Simulation summary

O-site N dopant in a-InGaZnO4, at an O site originally bonded to Zn at 1.97 Å, In at 2.06 Å, In at 2.20 Å, In at 2.21 Å by HSE06 (relaxed in HSE06) (remark: a learned potential made the glass; not checked against measurements, and a related check on crystals missed; one site in one model) -> O vacancy filling energy relative to ½N2 (q = 0 empty, q = -1 filled, E_F at the CBM, negative if exothermic) 0.62 eV, O vacancy filling energy relative to ½N2 (q = +2 empty, q = -1 filled, E_F at the CBM, negative if exothermic) 0.10 eV